Simulation summary

compound, system, functional, Al-P distance (bond to the leaving group) [Å], magnitude of the imaginary frequency [cm-1], Al-O distance (forming bond) [Å], angle between the forming bond and the bond to the leaving group [degrees]
first transition state of Al-P bond breaking in the aqueous etching of AlP by H3PO4 (modeled with the Al(OH)2(H2O)-PH2 cluster), "3 further explicit waters, etchant at 1 mol/L, a path on which the metal first binds the new group; at this point: Al-O forms and H transfer", B3LYP-D4/C-PCM, 2.363, 486, 2.213, 86